Calculated properties

Formula & Space group & Theory & Average distance d$_{avg}$ from Pt to the 12 nearest atoms [Å] \\
\hline
orthorhombic Pt$_{3}$Pd$_{3}$Nb$_{2}$ & C222, no. 21 & r²SCAN & 2.798 \\
Pd3PtAg4 & C222 & r²SCAN & 2.829 \\